## Ba2Ag5BiSe2S4 (C2/m, monoclinic)
optB86b-vdW results
remark: doubtful: it includes the strain energy of another functional's geometry
ΔE_mix vs. C2/m Ba2Ag5BiS6 and C2/m Ba2Ag5BiSe6: 3.83 meV atom⁻¹